{"compound": "MgAl10O16", "space_group": "R3m", "method": "r²SCAN", "high-frequency dielectric constant": 2.96, "ionic part of the relative permittivity": 5.40, "real part of the refractive index": 1.72, "double refraction": 0.012, "reflectivity below the band gap": 0.070, "α_e [Å³ per formula unit]": 23.6, "experiment": "MgAl10O16 (spinel, Fd-3m): refractive index = 1.729 (at 589 nm, synthetic, MgO.5Al2O3)"}
{"compound": "Ga2Te5 (digallium pentatelluride)", "space_group": "Cmc2_1", "method": "r²SCAN and r²SCAN+rVV10", "high-frequency dielectric constant": 13.0, "ionic part of the relative permittivity": 24.6, "real part of the refractive index": 3.60, "double refraction": 1.052, "reflectivity below the band gap": 0.320, "α_e [Å³ per formula unit]": 43.3}
{"compound": "MgMnF6", "space_group": "R-3", "method": "HSE", "high-frequency dielectric constant": 2.38, "real part of the refractive index": 1.54, "double refraction": 0.008, "reflectivity below the band gap": 0.046, "α_e [Å³ per formula unit]": 7.06}
{"compound": "antifluorite K2O", "space_group": "Fm-3m", "method": "r²SCAN", "high-frequency dielectric constant": 2.93, "ionic part of the relative permittivity": 5.01, "real part of the refractive index": 1.71, "double refraction": 0.000, "reflectivity below the band gap": 0.069, "α_e [Å³ per formula unit]": 6.02}
{"compound": "ScCrS3", "space_group": "R-3", "method": "r²SCAN and HSE06", "high-frequency dielectric constant": 8.17, "ionic part of the relative permittivity": 8.43, "real part of the refractive index": 2.86, "double refraction": 0.027, "reflectivity below the band gap": 0.232, "α_e [Å³ per formula unit]": 16.1}
{"compound": "AgBi4F13", "space_group": "I-4", "method": "r²SCAN", "high-frequency dielectric constant": 3.28, "ionic part of the relative permittivity": 27.7, "real part of the refractive index": 1.81, "double refraction": 0.002, "reflectivity below the band gap": 0.083, "α_e [Å³ per formula unit]": 25.8}
{"compound": "Ca6Co(CN2)2N3", "space_group": "P2_12_12", "method": "r²SCAN and PBEsol+U", "high-frequency dielectric constant": 5.36, "ionic part of the relative permittivity": 8.72, "real part of the refractive index": 2.31, "double refraction": 0.225, "reflectivity below the band gap": 0.157, "α_e [Å³ per formula unit]": 33.2}
{"compound": "CaH4P2O8 (monocalcium phosphate)", "space_group": "P-1", "method": "HSE", "high-frequency dielectric constant": 2.46, "real part of the refractive index": 1.57, "double refraction": 0.063, "reflectivity below the band gap": 0.049, "α_e [Å³ per formula unit]": 11.7, "experiment": "refractive index = 1.601 (triclinic, at 589 nm, greatest principal value)"}